DFT results

* delta-tungsten mononitride, +3% (0001) biaxial strain, out-of-plane dimension fixed: CHGNet 0.3.0 (machine-learned potential) (remark: without LO-TO splitting) maximum zone-center phonon frequency (no LO-TO splitting) 181 cm-1
* Si2GeSn (space group Pmm2), -2.4% biaxial strain in the (001) plane, other dimensions held: PBE mean distance to the closest neighbouring atom 2.432 Å, shortest Ge nearest-neighbour distance 2.418 Å, distance from germanium to the furthest atom in its first coordination sphere 2.593 Å